{"compound": "lanthanum silicide La₃Si₅", "space_group": "P6̄2c", "method": "r2SCAN meta-GGA", "La 5d PDOS per atom integrated over occupied states": 2.2, "normalized first moment of the occupied La 5d projected density of states about E_F [eV]": -2.26, "La 4f PDOS per atom integrated over occupied states": 0.2, "normalized first moment of the occupied La 4f projected density of states about E_F [eV]": -1.69, "Si 3p PDOS per atom integrated over occupied states": 2.8, "normalized first moment of the occupied Si 3p projected density of states about E_F [eV]": -3.09}
{"compound": "CSScY", "space_group": "P6₃mc", "method": "r2SCAN meta-GGA", "Y 4d PDOS per atom integrated over occupied states": 1.9, "Sc 3d PDOS per atom integrated over occupied states": 1.6, "C 2p PDOS per atom integrated over occupied states": 3.5, "C 2p-band center vs. VBM (occupied states) [eV]": -1.26, "S 3p PDOS per atom integrated over occupied states": 4.8, "S 3p-band center vs. VBM (occupied states) [eV]": -3.54}
{"compound": "CsF₆HPt", "space_group": "C2", "method": "r2SCAN meta-GGA", "F 2p PDOS per atom integrated over occupied states": 5.6, "F 2p-band center vs. VBM (occupied states) [eV]": -3.61}
{"compound": "lanthanum copper tin selenide La₂CuSnSe₅", "space_group": "Cmc2₁", "method": "r²SCAN+rVV10", "La 5d PDOS per atom integrated over occupied states": 1.8, "La 4f PDOS per atom integrated over occupied states": 0.2, "normalized first moment of the occupied La 4f projected density of states about E_F [eV]": -2.07, "Cu 3d PDOS per atom integrated over occupied states": 9.7, "normalized first moment of the occupied Cu 3d projected density of states about E_F [eV]": -2.21, "Sn 5s PDOS per atom integrated over occupied states": 1.7}
{"compound": "NdCoGa intermetallic", "space_group": "Pnma", "method": "r2SCAN meta-GGA", "Nd 5d PDOS per atom integrated over occupied states": 2.4, "normalized first moment of the occupied Nd 5d projected density of states about E_F [eV]": -1.94, "Co 3d PDOS per atom integrated over occupied states": 7.7, "normalized first moment of the occupied Co 3d projected density of states about E_F [eV]": -2.01, "Ga 4s PDOS per atom integrated over occupied states": 1.2, "normalized first moment of the occupied Ga 4s projected density of states about E_F [eV]": -6.47}
{"compound": "BaNiCr2O8", "space_group": "R-3", "method": "r²SCAN+U", "O 2p PDOS per atom integrated over occupied states": 4.8, "O 2p-band center vs. VBM (occupied states) [eV]": -2.48}
{"compound": "Hf₂Rh intermetallic", "space_group": "I4/mmm", "method": "r2SCAN meta-GGA", "Hf 5d PDOS per atom integrated over occupied states": 3.0, "normalized first moment of the occupied Hf 5d projected density of states about E_F [eV]": -1.98, "Rh 4d PDOS per atom integrated over occupied states": 8.3, "normalized first moment of the occupied Rh 4d projected density of states about E_F [eV]": -3.17}
{"compound": "VFeIrGa intermetallic", "space_group": "F4̄3m", "method": "r2SCAN meta-GGA", "Ga 4s PDOS per atom integrated over occupied states": 1.2, "normalized first moment of the occupied Ga 4s projected density of states about E_F [eV]": -8.16, "Ga 4p PDOS per atom integrated over occupied states": 2.7, "normalized first moment of the occupied Ga 4p projected density of states about E_F [eV]": -4.27}